Simulation summary

AlN:Li,Ti (8.33 and 16.7 cat%, respectively), layered hexagonal structure with the layers fixed flat, fully relaxed, single Al36Ti8Li4N48 SQS by DFT-PBEsol (remark: not checked against measurements) -> a-axis lattice constant 3.349 angstrom, c-axis lattice constant 4.132 angstrom
Al0.75Sc0.25N:Mg,Si (8.33 and 8.33 cat%, respectively), layered hexagonal structure with the layers fixed flat, fully relaxed, single Al28Sc12Si4Mg4N48 SQS by DFT-PBEsol (remark: not checked against measurements) -> a-axis lattice constant 3.409 angstrom, c-axis lattice constant 4.240 angstrom
layered hexagonal Al0.75Sc0.25N, held flat, with Zr substituted on 6.25% of cation sites and 2.08% of cation sites left vacant for charge compensation, ε_xx = ε_yy = +3% referred to the wurtzite phase's (0001) plane, one SQS realization, Al32Sc12Zr3N48 by DFT (LDA) (remark: not checked against measurements) -> a-axis lattice constant 3.358 angstrom, c-axis lattice constant 4.305 angstrom
Be/Hf co-doped zinc-blende AlN (25% Be and 25% Hf, as fractions of cation sites), fully relaxed, single Al24Be12Hf12N48 SQS by r²SCAN+rVV10 (remark: not checked against measurements) -> a-axis lattice constant 4.427 angstrom
Ga/Lu co-doped zinc-blende AlN (16.7% Ga and 16.7% Lu, as fractions of cation sites), fully relaxed, single Al32Ga8Lu8N48 SQS by DFT-PBEsol (remark: not checked against measurements) -> a-axis lattice constant 4.512 angstrom
B1 MgO in which 1 Mg atoms are replaced by B and 1 O atoms by N, in 16 formula units, minimum-energy configuration among those sampled, fully optimized, Cm symmetry, a ≤ b ≤ c in pseudocubic notation by DFT (LDA) (remark: not checked against measurements) -> a-axis lattice constant 4.164 angstrom, unit-cell dimension b 4.179 angstrom, c lattice parameter 4.179 angstrom, formula-unit volume 18.18 Å3, largest cell-angle deviation Δθ_max from 90° 0.6 degrees
Zn/Ge co-doped zinc-blende AlN (8.33% Zn and 8.33% Ge, as fractions of cation sites), fully relaxed, single Al40Zn4Ge4N48 SQS by DFT-r2SCAN (remark: not checked against measurements) -> a-axis lattice constant 4.392 angstrom
BaO in the rock-salt structure with Ca occupying 4 of the 16 Ba sites in the cell, one special quasirandom structure, stress-free, space group P1, pseudo-cubic axes ordered a ≤ b ≤ c by r²SCAN+rVV10 (remark: not checked against measurements) -> a-axis lattice constant 5.328 angstrom, unit-cell dimension b 5.370 angstrom, c lattice parameter 5.381 angstrom, formula-unit volume 38.48 Å3, largest cell-angle deviation Δθ_max from 90° 0.4 degrees
B1-phase GaN with Be occupying 16.7% and Zr occupying 16.7% of cation sites, fully relaxed, single Ga32Be8Zr8N48 SQS by r²SCAN+rVV10 (remark: not checked against measurements) -> a-axis lattice constant 4.319 angstrom
zinc-blende Al0.75Sc0.25N co-doped with 2.08% Be on the cation sublattice and 2.08% O on the anion sublattice, fully relaxed, single Al35Sc12BeN47O SQS by DFT-PBEsol (remark: not checked against measurements) -> a-axis lattice constant 4.487 angstrom
zinc blende ZnO with S on 2.08% of the anion sites, stress-free, Zn48O47S cell by DFT-PBEsol (remark: not checked against measurements) -> a-axis lattice constant 4.563 angstrom
GaN:Mg,W (12.5 and 4.17 cat%, respectively), layered hexagonal structure with the layers fixed flat, fully relaxed, single Ga40Mg6W2N48 SQS by DFT (LDA) (remark: not checked against measurements) -> a-axis lattice constant 3.319 angstrom, c-axis lattice constant 4.609 angstrom